DFT (r2SCAN) gives Sr2MgZn (space group P4/mmm) a ΔE$_{f}$ of -0.10 eV atom⁻¹.
r2SCAN+U gives monoclinic Cs$_{2}$CeTa$_{2}$O$_{7}$ (space group C2/m) a ΔE$_{f}$ of -3.04 eV atom⁻¹.
DFT (r2SCAN) predicts that hexagonal Y$_{4}$GaC$_{2}$S (space group P-6m2) has a ΔE$_{f}$ of -0.97 eV atom⁻¹.
DFT (r2SCAN) predicts that ScZr3Ni2 (space group Pmc21) has a ΔE$_{f}$ of -0.26 eV atom⁻¹.
r2SCAN+U gives orthorhombic Li$_{2}$NiCl$_{4}$ (space group Cmmm) a ΔE$_{f}$ of -1.62 eV atom⁻¹.
DFT (r2SCAN) predicts that trigonal Y$_{3}$Mg$_{2}$In (space group P-3m1) has a ΔE$_{f}$ of -0.32 eV atom⁻¹.
r2SCAN+rVV10 predicts that Rb2TmYS4 (space group P2/m) has a ΔE$_{f}$ of -2.18 eV atom⁻¹.
DFT (r2SCAN) predicts that orthorhombic La$_{2}$PdCu$_{3}$ (space group Fmmm) has a ΔE$_{f}$ of -0.38 eV atom⁻¹.
DFT (r2SCAN) predicts that orthorhombic Ca$_{3}$GaAlSn$_{2}$ (space group Imm2) has a ΔE$_{f}$ of -0.63 eV atom⁻¹.
DFT (r2SCAN) predicts that tetragonal Cu$_{9}$Zn$_{2}$Ga (space group P4/mmm) has a ΔE$_{f}$ of -0.08 eV atom⁻¹.
DFT (r2SCAN) predicts that In8Se (space group I4/mmm) has a ΔE$_{f}$ of -0.05 eV atom⁻¹.
DFT (r2SCAN) predicts that monoclinic Cu$_{2}$ScSe$_{3}$ (space group C2/m) has a ΔE$_{f}$ of -0.89 eV atom⁻¹.
r2SCAN+rVV10 gives rhombohedral CsAlH (space group R-3m) a ΔE$_{f}$ of -0.15 eV atom⁻¹.
DFT (r2SCAN) gives orthorhombic Cs$_{2}$RbF$_{3}$ (space group Immm) a ΔE$_{f}$ of -2.85 eV atom⁻¹.
DFT (r2SCAN) gives Hf5NiRu4 (space group P4/mmm) a ΔE$_{f}$ of -0.75 eV atom⁻¹.
DFT (r2SCAN) predicts that tetragonal Ni$_{2}$PdGa$_{2}$ (space group P4/mbm) has a ΔE$_{f}$ of -0.38 eV atom⁻¹.
r2SCAN+rVV10 predicts that C4H10Cl2N6O4Zn (space group P21/c) has a ΔE$_{f}$ of -0.72 eV atom⁻¹.
DFT (r2SCAN) predicts that tetragonal Ti$_{2}$Ni$_{3}$PdAl$_{2}$ (space group P-4m2) has a ΔE$_{f}$ of -0.65 eV atom⁻¹.
DFT (r2SCAN) predicts that orthorhombic AgCuIrO$_{4}$ (space group Imma) has a ΔE$_{f}$ of -0.63 eV atom⁻¹.
r2SCAN+rVV10 gives orthorhombic K$_{2}$AgTaTe$_{4}$ (space group Fddd) a ΔE$_{f}$ of -0.71 eV atom⁻¹.
DFT (r2SCAN) predicts that tetragonal Ti$_{2}$Fe$_{2}$Ir$_{2}$ZnAl (space group P-4m2) has a ΔE$_{f}$ of -0.58 eV atom⁻¹.
r2SCAN+rVV10 gives tetragonal BaSc$_{2}$P$_{2}$ (space group I4/mmm) a ΔE$_{f}$ of -1.29 eV atom⁻¹.
DFT (r2SCAN) predicts that orthorhombic SrCoIn$_{4}$ (space group Pmma) has a ΔE$_{f}$ of -0.26 eV atom⁻¹.
DFT (r2SCAN) predicts that triclinic Rb$_{8}$Au$_{2}$HgO (space group P-1) has a ΔE$_{f}$ of -0.38 eV atom⁻¹.
r2SCAN+rVV10 gives Ba2AgSb3 (space group Fmmm) a ΔE$_{f}$ of -0.82 eV atom⁻¹.
DFT (r2SCAN) predicts that monoclinic NaLi$_{6}$IrO$_{6}$ (space group C2/m) has a ΔE$_{f}$ of -1.73 eV atom⁻¹.
DFT (r2SCAN) predicts that trigonal Cs$_{3}$Tl(SO$_{4}$)$_{2}$ (space group P-3m1) has a ΔE$_{f}$ of -1.86 eV atom⁻¹.
r2SCAN+rVV10 gives RbP5 (space group Pmc21) a ΔE$_{f}$ of -0.31 eV atom⁻¹.
r2SCAN+U predicts that monoclinic MnSb$_{2}$O$_{6}$Se (space group C2/c) has a ΔE$_{f}$ of -1.33 eV atom⁻¹.
r2SCAN+rVV10 gives monoclinic Cs$_{4}$Bi$_{2}$S$_{5}$ (space group Cm) a ΔE$_{f}$ of -1.02 eV atom⁻¹.
DFT (r2SCAN) predicts that rhombohedral K$_{6}$SnF$_{12}$ (space group R-3) has a ΔE$_{f}$ of -2.62 eV atom⁻¹.
DFT (r2SCAN) predicts that orthorhombic MgCoIn (space group Pmmm) has a ΔE$_{f}$ of 0.05 eV atom⁻¹.